Computed values

Within RPBE ΔSCF on r²SCAN+rVV10 geometries, a surface Mo atom (bonded to H, O and 10 Mo; 1.1 Å below the adsorbate-free surface's top heavy atom) beside the adsorbed product of the step N2H4 → NHNH2* + H* (N2H4 dissociates at a bond to H) on O-covered Mo(110) (0.50 ML, threefold sites, 2×1) (adsorbed at a surface density of 0.89 × 10¹⁴ per cm²) (remark: the product may have lower forms) is found to have a core-level Mo 3d5/2 binding energy (from the Fermi level, calibrated to one measured line) of 228.06 eV and a core-level Mo 3d5/2 binding-energy shift (relative to the substrate's own line) of 0.16 eV.